Calculated properties

Q: What does DFT-r2SCAN give for Ta2Co2NiGe (space group Cmcm) (element: Ni)?
A: The average screening-induced shift of the nickel 2p3/2 level is -0.28 eV.